First-principles data

| crystal | symmetry | case | functional | remark | result |
|---|---|---|---|---|---|
| β-CuCNS | R3m | I substituting for S, 1 in 8 | DFT (PBEsol) | - | net magnetic moment of the simulation cell (spin only) 1 μB; largest on-site spin moment 0.372 μB |
| Ga4B2As3Sb3 | No. 156 | - | rVV10 | doubtful: it includes the strain energy of another functional's geometry | formation energy from the elements 0.20 eV atom⁻¹ |